Q: What does PBEsol give for In8PAs3Sb4 (space group Pmm2)?
A: The calculated occupied-unoccupied gap is 0.000 eV.

Q: What does rVV10 give for As2 Te1 (space group #164)?
A: The calculated occupied-unoccupied gap is 0.000 eV.